| crystal | case | functional | remark | change in adsorbate binding energy from the clean surface (positive = weakened, negative = strengthened) [eV] |
|---|---|---|---|---|
| CH<sub>3</sub>CH(CH<sub>3</sub>)OH on the Ru(0001) surface at a cod precoverage of 1.3 molecules nm⁻² | 1.59 nm² cell, cod: 1,5-cyclooctadiene | r²SCAN+rVV10//rev-vdW-DF2 | the same calculation in rev-vdW-DF2 missed its lab check on clean surfaces; the clean surface's cell may differ in width | 0.19 |
| Rh(EtCp)(cod) adsorbed on Rh(111) precovered with 7.6 O per nm² | 1.57 nm² cell, cod: 1,5-cyclooctadiene | RPBE//rev-vdW-DF2 | the same calculation in rev-vdW-DF2 missed its lab check on clean surfaces; includes a transfer of charge that depends on the cell, and is probably overstated; the layer has a lower arrangement that the search missed; the search may have missed a lower arrangement of the layer; it binds differently on the clean surface | -0.27 |
| Mo((CH3)3CN)2(N(CH3)2)2 adsorbed on Mo(321) precovered with 1.8 (CH3)3CN per nm² | cell cross-section 1.67 nm^2 | r²SCAN+rVV10//rev-vdW-DF2 | the same calculation in rev-vdW-DF2 missed its lab check on clean surfaces; it may split as it lands; an adsorbed state may be short-lived | 1.10 |